Computed values

ordered Zn0.5Hg0.5Pb4Se4Te in Amm2, #38 was studied in PET-OMAD-S (machine-learned potential) (remark: doubtful: the cell and its end members may not have kept one structure), where its energy of mixing ΔE_mix (reference states: HgPb4Se4Te and ZnPb4Se4Te, both in space group I4mm) equals 0.184 meV atom⁻¹.